Within HSE06 on r²SCAN geometries, the Sb primary knock-on atom (PKA) in Sb2Te3 (tetradymite structure, primary knock-on atom coordinated by 6 Te, 140-atom simulation cell at 0 K with the r2SCAN+rVV10 lattice, Miller-Bravais recoil direction [-0.49 -0.51 1 -0.26], 24° from the nearest bond direction, straight-line path passing 1.3 Å from the Te atom 2.9 Å ahead, single 13.1 eV recoil event) (remark: not checked against measurements) is found to have a stored defect energy after relaxation of 2.52 eV.